First-principles data

tetragonal Tl2ZnSiTe4 (I-42m, no. 121)
functional: BEEF-vdW
computed band gap: 0.70 eV

triclinic BaBO3 (P1, no. 1)
functional: hybrid DFT (HSE06)
computed band gap: 5.31 eV